Compound  Space group  System  Functional  Remark  q_min (lowest stable charge state) [e]
ordered Ga0.5Al0.5Sb  P-4m2  interstitial B atom, ordered alloy  DD-RSH-CAM  a lower state may be missing; a further charge may be stable; this method missed its lab check  -1
ordered Mg0.75Cd0.25Te  P-43m  Si substituting for Cd, ordered alloy  r²SCAN+rVV10 with HSE06 band edges  a charge may not be stable  -1
zinc orthostannate (Zn2SnO4)  P4_122  B substituting for Sn  r²SCAN with HSE06 band edges  a further charge may be stable; this method missed its lab check  -1
As2Se3  C2/m  Re on As's site, on the 4i site with 6 Se neighbours at a mean 2.68 Å  DD-RSH-CAM  a charge may not be stable; a further charge may be stable; this method missed its lab check  -2